r²SCAN+rVV10 gives interstitial Pd in GeAsSe in Pnna a minimum Pd–As interatomic distance in charge state +2 of 2.39 Å, a minimum Pd–As interatomic distance in charge state +1 of 2.40 Å and a minimum Pd–As interatomic distance in charge state 0 of 2.39 Å.
DFT (r2SCAN) predicts that a palladium dopant on a gallium site (Pd$_{\mathrm{Ga}}$) in luzonite Ga$_{0.75}$Al$_{0.25}$As in P$\bar{4}$3m (chemically ordered alloy) has a minimum Pd–As interatomic distance in charge state +1 of 2.45 Å, a displacement of Pd from the lattice site in charge state +1 of 0.01 Å, a minimum Pd–As interatomic distance in charge state -2 of 2.43 Å and a displacement of Pd from the lattice site in charge state -2 of 0.07 Å.